Simulation summary

- C3H4KN3OS3(101) slab in P-1, NS3 termination above C3H3N, from the bulk band edges: r²SCAN+rVV10 IP 5.97 eV
- Ag2MgSnS4 in I-4, substitutional Sb impurity at the Sn site (SbSn): r²SCAN with HSE06 band edges trap level Et − Ev (+1/0) 1.16 eV, trap depth Ec − Et (+1/0) 0.77 eV, trap level Et − Ev (0/-1) 1.68 eV, trap depth Ec − Et (0/-1) 0.25 eV
- C6H12N2NiO6(101) slab in P2_1, H (out of CH) termination above OH3 (out of CONH3), H, a half-occupied layer of H, H, CN (out of CONH3), CN, CH, 2 H, C (out of CH) and Ni: r²SCAN+U+rVV10 specific surface energy 0.29 J/m^2
- Ba2Mg3Si4 in C2/m, (20-1) surface, ending in Mg over Mg and Si: DFT (r2SCAN) work function 2.83 eV
- LiSr3IrO6(110) slab in C2/c, Sr termination above O: DFT (r2SCAN) work function 2.46 eV
- PbIBr in Pnma, Pb self-interstitial (Pb_i): r²SCAN+rVV10 with HSE06 band edges (remark: further charges may be stable) emission FWHM at 300 K for hole capture in charge state 0 0.36 eV
- ZrAuZnSn(001) slab in Pmmm, ZrSn termination above AuZn: DFT (r2SCAN) work function 3.72 eV
- BiMg2O2(PO4) in Pnma, substitutional Li impurity at the Mg site (LiMg), 4c (0.41, 0.25, 0.8): r²SCAN with HSE06 band edges (remark: further charges may be stable) no. of unpaired e⁻ (charge 0) 1, no. of unpaired e⁻ (charge -1) 0.00
- Ca3Al3NbSi2O14 in P321, missing Si atom (VSi), in the growth limit that most favours this defect: r²SCAN with HSE06 band edges (remark: further charges may be stable) defect formation energy ΔHD,q (q = 0, EF = EV) 5.17 eV, defect formation energy ΔHD,q (q = -1, EF = EV) 7.83 eV, defect formation energy ΔHD,q (q = -2, EF = EV) 10.74 eV, defect formation energy ΔHD,q (q = -3, EF = EV) 14.71 eV, defect formation energy ΔHD,q (q = -4, EF = EV) 18.68 eV
- LaSeCl(001) slab in Pnma, Se termination above La, from the bulk band edges: r²SCAN+rVV10 CBM depth below vacuum 3.72 eV
- Y3CuGeS7 in P63, interstitial H: hybrid DFT (HSE06) trap level Et − Ev (+1/-1) 1.53 eV, trap depth Ec − Et (+1/-1) 1.33 eV
- monoclinic Dy2O3 in C2/m, (100) surface, ending in DyO over O, from the bulk band edges: hybrid DFT (HSE06) (remark: 4f levels left out) IP 5.30 eV